Calculated properties

1. amorphous InGaZnO4 of low density (5.24 g/cm³), O atom (bonded to 1 In and 2 Ga; 3.52 Å from the defect) at an O vacancy holding two H (charge 0; as two H on metals; the missing O was bonded to 2 Ga and 1 Zn; nearest metals Ga at 1.7 Å, Ga at 1.9 Å, Zn at 3.4 Å, In at 3.9 Å and Ga at 4.1 Å): DFT (r2SCAN) (remark: not checked against measurements; a learned potential made the glass; with the core hole its sign may differ) O 1s BE shift (initial state only) vs. mean O BE of the defect-free film 0.31 eV, O 1s binding energy shift without final-state effects, relative to the same atom in the absence of the defect 0.15 eV